Computed values

TiSi2 [Fddd] (Ti excess of 0.2 at.%, cell axes labeled in order of increasing length) was studied in PBEsol + transition-state theory with r2SCAN vibrations (remark: the same calculation in r2SCAN missed its lab check on diffusion in compounds; leaves out a mechanism that could be faster; a lower path may exist), where its diffusion activation energy Q of Ti in the c direction at 300 °C (net atomic transport, not tracer) equals 3.41 eV, its lg D of Ti parallel to c at 100 °C, mass-transport diffusivity rather than tracer diffusivity, D in cm² s⁻¹ equals -47.5, its lg D of Ti parallel to c at 300 °C, mass-transport diffusivity rather than tracer diffusivity, D in cm² s⁻¹ equals -31.5 and its lg D of Ti parallel to c at 400 °C, mass-transport diffusivity rather than tracer diffusivity, D in cm² s⁻¹ equals -27.0.